Calculated properties

Q: What does PBEsol give for the band of the wag of BH2 bonded to Ge and Si (one mode per cell) at the reacting site after the step BH3(g) + H* → BH2* + H2(g) (at a surface Ge atom next to Si) on hydrogen-terminated Si(001) 2×1 surface (supercell cross-section 2.4 nm²) (remark: not checked against measurements; the product may have lower forms)?
A: The IR band intensity per simulation cell (electric field along the surface normal) is 0.9 km/mol.

Task: estimate the r2SCAN+rVV10 result for the band of the skeletal bend at CH bonded to two C and Ru (the lower in wavenumber of 2 such; one mode per cell) at the reacting site before the step C5H5* → C5H4* + H* (earlier: Cp is adsorbed alone) on bare Ru(0001) (1.0 nm² cell) (remark: such values missed their lab check in r2SCAN+rVV10).
Answer: wave number (harmonic) 593 cm-1 and harmonic frequency with H replaced by D 510 cm-1

Task: estimate the PBE0-D3(BJ) on r2SCAN+rVV10 geometries result for the reaction Ti-O + H2 → Ti-H + H-O of one molecule with one Ti-O bond in amorphous SrTiO3 (at one 1.74 Å bond picked as typical, with the attacked Ti bonded to 5 O, and the leaving O to 1 Ti and 3 Sr at angles of 111°, 127° and 142° to the bond) (remark: not checked against measurements; a learned potential made the glass; other bonds change too; the search is unsure in glasses with a metal).
Answer: insertion energy of the intact molecule from the gas phase to a site beside the bond in the empty glass 0.46 eV

Task: estimate the HSE06 result for interstitial O near SiO2 on polar GaN faces (0.2 Å into the GaN from interface 1, the Ga face, (0001), of GaN against SiO2, bonded to 4 Ga at charge +2, bonded to 3 Ga at charge -2) (remark: one site in one model; includes a wider rearrangement of the stack; the defect moves or rebonds away from this site; its depth differs with its charge; this method missed its lab check).
Answer: vertical charge transition level above the GaN VBM (charge +2 → +1) 1.98 eV, relaxation energy after the vertical transition from charge +2 to +1 0.99 eV, vertical charge transition level above the GaN VBM (charge +1 → +2) -0.14 eV, relaxation energy after the vertical transition from charge +1 to +2 1.12 eV and offset ΔQ of the potential energy minima in the configuration coordinate diagram, +2/+1 8.8 amu^½ Å